Q: What does DFT (PBEsol) give for neutral interstitial Zr in Ga1 N1 Sc2 Zr1 [P4/mmm, no. 123] (30-atom cell, chemical potentials of the pure elements)?
A: The formation energy is 4.15 eV.

Q: What does PET-OMAD-S (machine-learned potential) give for a neutral Sn-site vacancy in Sn1 Ta3 [P4/mmm, no. 123] (tantalum-rich, 32 atoms/cell)?
A: The formation energy is 3.07 eV.

Task: estimate the hybrid DFT (HSE06) result for a (100) slab of As1 S1 U1 [P4/nmm, no. 129] (film thickness 3.8 Å).
Answer: density of states within about 0.2 eV of the Fermi level 0.223 states/eV per atom, spin polarisation near the Fermi level 32.30 % and largest spin moment on one atom 1.808 μB

Q: What does hybrid DFT (HSE06) give for a (112̄0) slab of Al1 Co1 Cu2 [R3m, no. 160] (film thickness 5.2 Å) (remark: doubtful)?
A: The work function is 4.25 eV.

Task: estimate the SCAN+rVV10 result for a P dopant on an O site (site 15 of 15) in Al10 Ge2 O19 [Cmc2₁, no. 36] (substituted fraction x = 1/38).
Answer: computed widest gap near the Fermi level 1.030 eV and computed gap between filled and empty levels 1.030 eV

Task: estimate the DFT (r2SCAN) result for a (100) slab of Ca1 Ge1 Pt2 Si1 [P4/nmm, no. 129] (film thickness 6.4 Å).
Answer: surface energy 1.01 J/m²

Task: estimate the PBEsol+D3(BJ) result for a sheet of Sb6SeTe8 [C2/m] (2 layers).
Answer: computed smallest direct gap 0.450 eV

Q: What does DFT (PBEsol) give for Au1 Cl1 Cs1 F2 [C2/m, no. 12] (remark: doubtful)?
A: The mean electron effective mass is 5.77 electron masses.